DFT results

| compound | space group | functional | result | observed |
|---|---|---|---|---|
| Li₂Pb₂PSb | R3m | GGA-PBEsol | crystallographic density Dx 6.066 g/cm³; avg. NN distance rNN 2.807 angstrom; lattice parameter a 4.421 angstrom; unit-cell edge length c 28.20 angstrom; mean bond length between the Pb site and its 10 nearest neighbours 3.293 angstrom | - |
| indium aluminum nitride In₃AlN₄ | Pm | r²SCAN | crystallographic density Dx 6.268 g/cm³; avg. NN distance rNN 2.021 angstrom; lattice parameter a 5.552 angstrom; b-axis length 3.417 angstrom; unit-cell edge length c 5.969 angstrom; β (conventional cell) 90.23 degrees | - |
| zirconium titanium hafnium nitride ZrTi₄HfN₆ | P3m1 | r²SCAN | crystallographic density Dx 7.334 g/cm³; avg. NN distance rNN 2.158 angstrom; lattice parameter a 3.081 angstrom; unit-cell edge length c 15.02 angstrom; mean bond length between the Hf site and its 6 nearest neighbours 2.213 angstrom | - |
| bismuth selenide iodide | P6₃mc | HSE06+D3 | crystallographic density Dx 6.506 g/cm³; avg. NN distance rNN 2.973 angstrom; lattice parameter a 4.213 angstrom; unit-cell edge length c 13.78 angstrom; mean bond length between the I site and its 3 nearest neighbours 3.230 angstrom | BiSeI (Pnma): density = 7.16 g/cm³ (298 K, X-ray) |
| MgGaAlO4 | R3m | r²SCAN | crystallographic density Dx 4.348 g/cm³; avg. NN distance rNN 1.906 angstrom; lattice parameter a 3.124 angstrom; unit-cell edge length c 25.07 angstrom; mean bond length between the Ga site and its 6 nearest neighbours 2.052 angstrom | - |
| Sn3InN | Pm-3m | r²SCAN | crystallographic density Dx 7.239 g/cm³; avg. NN distance rNN 2.604 angstrom; lattice parameter a 4.809 angstrom; mean bond length between the Sn site and its 2 nearest neighbours 2.405 angstrom | - |
| Zr-Ti-Au-Al compound Zr₃TiAu₄Al₄ | C2/m | r²SCAN | crystallographic density Dx 9.419 g/cm³; avg. NN distance rNN 2.687 angstrom; lattice parameter a 14.69 angstrom; b-axis length 4.449 angstrom; unit-cell edge length c 7.712 angstrom; β (conventional cell) 121.6 degrees | - |
| SrZnSi2N4 | I-4 | r²SCAN | crystallographic density Dx 4.656 g/cm³; avg. NN distance rNN 1.893 angstrom; lattice parameter a 5.004 angstrom; unit-cell edge length c 7.554 angstrom; mean bond length between the Sr site and its 4 nearest neighbours 2.439 angstrom | - |